DFT results

Crystal & Space group & Case & Method & D(E) averaged from about 0.2 eV below to about 0.2 eV above E_F [states/eV per atom] \\
\hline
MgIr8 & I4/mmm & (100) slab, 8.2 Å thick film & r²SCAN & 1.188 \\
La2YRhPd2Sn3 & Amm2 & (010) slab, 19.6 Å thick film & r²SCAN+SOC & 0.451 \\